First-principles data

Compound  Symmetry  System  Theory  Result
ordered InP0.5As0.5  R3m  -  DFT (PBE)  cell parameter a 4.292 Å; lattice constant c 21.06 Å
KTaO3  Pm-3m  Pb substituting for K, 12.5% Pb  r2SCAN meta-GGA  cell parameter a 4.003 Å; average distance from the dopant site to its 12 nearest neighbors 2.802 Å; lattice volume change on a per-atom basis 0.524 %
Ta2Nb2AsP3  C2  -  DFT (PBE)  cell parameter a 4.772 Å; lattice parameter b 11.49 Å; lattice constant c 4.772 Å; cell angle beta (conventional cell) 90.67 degrees
rhombohedral BiFeO3  R3c  Ge substituting for Bi, 1 in 6  DFT (PBE)  cell parameter a 5.526 Å; lattice constant c 14.05 Å; average distance from the dopant site to its 6 nearest neighbors 1.999 Å; lattice volume change on a per-atom basis -2.984 %